Calculated properties

formula; symmetry; method; result
C20H20CdN2O8; P-1, triclinic; r²SCAN + spin-orbit coupling; "valence-band spin-splitting energy 0.00 meV; valence-band spin-splitting strength α_v 0.00 eV Å; magnitude of the conduction-band spin splitting 0.00 meV; conduction-band spin-splitting constant α 0.00 eV Å"
Hf10C9; C2/c, monoclinic; r²SCAN; "single-crystal elastic constant C11 452 GPa; single-crystal elastic constant C12 108 GPa; single-crystal elastic constant C13 109 GPa; single-crystal elastic constant C22 458 GPa; single-crystal elastic constant C23 104 GPa; single-crystal elastic constant C33 459 GPa"
Sn2RhLa5; Pbam, orthorhombic; r²SCAN; "Bader volume averaged over La sites 27.2 Å3; Bader volume averaged over Rh sites 34.8 Å3; Bader volume averaged over Sn sites 43.3 Å3"
ordered Hf0.5Zr0.5As; P6_3mc, hexagonal; r²SCAN; incompressibility 130 GPa